{"compound": "GaAlPAs", "space_group": "Pmm2, no. 25", "system": "In_Al, site fraction 1/8", "method": "WC", "remark": "doubtful: it includes the strain energy of another functional's geometry", "substitution energy [eV]": 0.73}
{"compound": "Hf2NbTi5Si8", "space_group": "Pmm2, no. 25", "system": "Y_Hf (site 1 of 2), site fraction 1/4", "method": "r2SCAN meta-GGA", "substitution energy [eV]": 0.08}
{"compound": "SnPtSe4", "space_group": "P-3m1, no. 164", "system": "I_Se (next to 3 Sn), site fraction 1/16", "method": "MACE-MPA-0 (machine-learned potential)", "remark": "doubtful: it includes the strain energy of another functional's geometry", "substitution energy [eV]": -0.13}
{"compound": "ScAl", "space_group": "R-3m, no. 166", "system": "Fe_Al, +4.5% biaxial strain in the (111) plane, 1/16 doping", "method": "DFT (PBEsol)", "substitution energy [eV]": 0.80}